[DFT-PBE] InBP2(11-20) (P3m1, #156), slab thickness = 3.6 Å: conduction band minimum below the vacuum level = 4.40 eV